First-principles data

With r²SCAN+U, we obtain for monoclinic CsCr2F6 [C2/m] a ΔH_f of -3.0 eV atom⁻¹.
Calculations on tetragonal BaAl2Se4 [P4/nbm] with r²SCAN+rVV10 yield a ΔH_f of -1.5 eV atom⁻¹.
Calculations on tetragonal Be5Al3B4 [P-4m2] with DFT (PBE) yield a ΔH_f of 0.0 eV atom⁻¹.
With DFT (r2SCAN), we obtain for Tl2SnS3 [Cmcm] a ΔH_f of -0.5 eV atom⁻¹.
With DFT (PBE), we obtain for CsNaSiAs2 [Cmme] a ΔH_f of -0.4 eV atom⁻¹.
Calculations on cubic Hf4Os7Ge6 [Im-3m] with DFT (PBE) yield a ΔH_f of -0.4 eV atom⁻¹.
Calculations on monoclinic Ba2SrCu3O6 [C2/m] with DFT (r2SCAN) yield a ΔH_f of -1.9 eV atom⁻¹.
Calculations on trigonal Li5Au2Ge2 [P-3m1] with DFT (r2SCAN) yield a ΔH_f of -0.5 eV atom⁻¹.
Calculations on triclinic Li8Sb2O9 [P-1] with DFT (r2SCAN) yield a ΔH_f of -2.0 eV atom⁻¹.
With DFT (r2SCAN), we obtain for monoclinic Ca2CoGaO5 [C2] a ΔH_f of -2.4 eV atom⁻¹.
Experimentally, NaH4BO4 (P-1) has a formation enthalpy of -378 kcal/mol (298 K). Calculations on monoclinic NaH4BO4 [Cc] with r²SCAN+rVV10 yield a ΔH_f of -1.6 eV atom⁻¹.
Calculations on monoclinic RbV3O6 [P21/m] with r²SCAN+U yield a ΔH_f of -2.4 eV atom⁻¹.
Calculations on rhombohedral Ba2ThP2 [R-3m] with r²SCAN+rVV10 yield a ΔH_f of -1.3 eV atom⁻¹.
Calculations on KCoO2 [I-42d] with r²SCAN+U yield a ΔH_f of -1.4 eV atom⁻¹.
Calculations on Sr4Ni2Ti2O11 [P4/mmm] with DFT (r2SCAN) yield a ΔH_f of -2.7 eV atom⁻¹.
With DFT (r2SCAN), we obtain for NbMo2Rh [P42/mmc] a ΔH_f of -0.1 eV atom⁻¹.